Computed values

Within DFT-PBEsol, monoclinic ordered Ba0.5Ca0.5Mn2As2 [Pm] (+2% (001) biaxial strain) is found to have a total magnetic moment per atom of 0.0 Bohr magnetons per atom.

Within DFT-PBEsol, monoclinic Nb2Pt7 [C2/m] (remark: doubtful: it relaxed to a cell whose proportions differ from the given one's by over 8%) is found to have a V/N of 16 Å3/atom.

Within DFT-HSE06, hexagonal Hf3Zr3NiSb2 [P-62m] (remark: doubtful: it includes the strain energy of another functional's geometry) is found to have a formation energy per atom of -0.7 eV per atom.

Within DFT-r2SCAN, orthorhombic Ta6CrMo5 [Immm] (-1.5% (010) biaxial strain) is found to have a largest Cr–ligand distance in the first coordination shell of 2.736 Å and a strain perpendicular to the (010) plane of 1.387 %.

Within DFT (LDA), In5BN5P [Cm] is found to have a calculated band gap of 0.0 eV.

Within AK13, cubic BeMg3S4 [P-43m] is found to have an average electronic part of the relative permittivity of 3.516, a long-wavelength index of refraction (isotropic average) of 1.875 and an optical birefringence (extraordinary minus ordinary) of 0.000.

monoclinic C7H3IN4 [P21] (at a pressure of 4.5 GPa) was studied in r2SCAN+D3(BJ) (remark: without LO-TO splitting), where its highest-frequency Γ mode without LO–TO splitting equals 3252 cm-1.

tetragonal SnTe3 [P4/mmm] was studied in DFT (LDA), where its formation energy per atom equals -0.1 eV per atom.

rhombohedral As2S2Se [R-3m] (+1.5% (0001) biaxial strain) was studied in SOGGA, where its direction-averaged hole mass mh (harmonic mean) equals 0.596 m0.

orthorhombic ScSiGe [Cmcm] was studied in DFT-r2SCAN, where its formation energy per atom equals -0.4 eV per atom.

Within MS2, monoclinic Sr2Bi2O7 [C2/m] (remark: doubtful: it includes the strain energy of another functional's geometry) is found to have a formation energy per atom of -1.7 eV per atom.

Within DFT (LDA), Cu2ZnO4 [Fd-3m] is found to have a total magnetic moment per atom of 0.0 Bohr magnetons per atom.

orthorhombic LaInHgS3 [Cmcm] (+0.5% [100] uniaxial strain) was studied in DFT-HSE06, where its calculated direct band gap equals 1.553 eV.

orthorhombic Li2HgGeS2Se2 [Fmm2] (-2% (001) biaxial strain) was studied in DFT-r2SCAN, where its total energy per atom referenced to zero strain equals 3.612 meV atom⁻¹ and its ⟨σ∥⟩ (tension positive) equals -1.295 GPa.

Within LAK, ScPt5As [P4/mmm] (remark: doubtful: it includes the strain energy of another functional's geometry) is found to have a formation energy per atom of -0.8 eV per atom.

orthorhombic HfTi2GeO8 [Cmmm] was studied in HSE06+BSE, where its EB of the lowest-lying direct exciton equals 0.500 eV and its refractive index at λ = 589 nm from the Bethe–Salpeter equation equals 2.365.

Within B3PW91, tetragonal ordered Mg0.5Zn0.5S0.25Se0.75 [P-421m] is found to have a calculated band gap of 3.4 eV.

C14H4Se12 [P-1] (on the lattice of C14H4S12) was studied in GW (G0W0 from r2SCAN), where its calculated direct band gap equals 1.869 eV.

Within PET-OMAD-S (machine-learned potential), rhombohedral GeSi4C2 [R3m] (+0.5% (0001) biaxial strain) is found to have a V/N of 14 Å3/atom.

Within DFT-PBEsol, orthorhombic Cr2Ir [Cmcm] (-1.5% (001) biaxial strain) is found to have a V/N of 12 Å3/atom.

VNiGe [P4/nmm] was studied in MACE-MPA-0 (machine-learned potential), where its formation energy per atom equals -0.3 eV per atom.

orthorhombic La4PtSeS2 [Imma] (Imma-ordered, unlike-pair fraction 46%) was studied in PET-MAD-S 1.6 (machine-learned potential), where its V/N equals 27 Å3/atom.

Within DFT-PBEsol, IrPt5 [C2/m] is found to have an electronic density of states near the Fermi level (within about 0.2 eV) of 1.558 states/eV per atom.

Within DFT-HSE06, orthorhombic ordered Ti2MnRh2AuAl1.5Ga0.5 [Fmm2] (+3% [010] uniaxial strain) is found to have a calculated band gap of 0.0 eV.